Simulation summary

compound & space group & theory & ⟨q_Bader⟩(Mg) [e] & ⟨q_Bader⟩(V) [e] & ⟨q_Bader⟩(O) [e] \\
\hline
MgV2O6 (magnesium metavanadate) & #15 & r2SCAN & 1.78 & 2.30 & -1.06 \\